Simulation summary

Calculations on CoSi2 [Fm-3m] (fluorite-type structure, under a constant hydrostatic pressure of 8 GPa, in tension along [100], other stresses relaxed, stress and strain counted from the hydrostatic state) with r2SCAN meta-GGA (remark: run without spin, though a magnetic state lies lower at the highest stress; past the first instability in r2SCAN) yield a distance between the Si-Si neighbours that the load stretches most (at 45% tensile strain) of 3.804 Å, a distance between the Si-Si neighbours that the load stretches most (at 47.5% tensile strain) of 3.870 Å, a distance between the Si-Si neighbours that the load stretches most (at 50% tensile strain) of 3.936 Å, a distance between the Si-Si neighbours that the load stretches most (at 52.5% tensile strain) of 4.001 Å, a distance between the Si-Si neighbours that the load stretches most (at 55% tensile strain) of 4.067 Å and a distance between the Si-Si neighbours that the load stretches most (at 57.5% tensile strain) of 4.132 Å. With r2SCAN meta-GGA, we obtain for Si2W [I4/mmm] (C11b structure, in compression along [110], other stresses relaxed) (remark: past the first instability in r2SCAN) a distance between the Si-Si neighbours that the load stretches most (at 16% compressive strain) of 2.833 Å, a distance between the Si-Si neighbours that the load stretches most (at 17.4% compressive strain) of 2.901 Å, a distance between the Si-Si neighbours that the load stretches most (at 18% compressive strain) of 2.929 Å, a distance between the Si-Si neighbours that the load stretches most (at 19% compressive strain) of 2.985 Å and a distance between the Si-Si neighbours that the load stretches most (at 20% compressive strain) of 3.062 Å. With r2SCAN meta-GGA, we obtain for an ordered substitutional alloy with Mg occupying 1/16 of the Si sites in Si [Fd-3m] (neutral Si15Mg cell of symmetry F-43m, in shear on (111) along [11-2], other stresses relaxed) a distance between the Si-Si neighbours that the load stretches most (at 38.5% shear strain) of 2.445 Å and a distance between the Si-Si neighbours that the load stretches most (at 42% shear strain) of 2.448 Å.